First-principles data

CdHg3Se4 (space group P-43m), -1.5% biaxial strain in the (001) plane
functional: PET-MAD-S 1.6 (machine-learned potential)
atomic volume: 29.3 Å³/atom

orthorhombic LuYIn4Ga2 (space group Pmm2)
functional: vdW-DF-C09
mean density of states in a window of roughly ±0.2 eV centred on E_F: 0.395 states/eV per atom